Calculated properties

* monoclinic IrMn (C2/m): PBEsol minimum first-shell coordination distance d_min of Ir 2.603 angstrom, d_max from Ir to its first coordination shell 2.683 angstrom
* IrCuAs2I2 (P21/c): PBE+D3(BJ) minimum first-shell coordination distance d_min of Ir 2.567 angstrom, d_max from Ir to its first coordination shell 2.601 angstrom
* monoclinic La2Ir2Ga3Sb3 (Cm): PBE minimum first-shell coordination distance d_min of Ir 2.433 angstrom, d_max from Ir to its first coordination shell 2.621 angstrom
* monoclinic RuIr3O8 (C2/m): r2SCAN minimum first-shell coordination distance d_min of Ir 1.962 angstrom, d_max from Ir to its first coordination shell 2.007 angstrom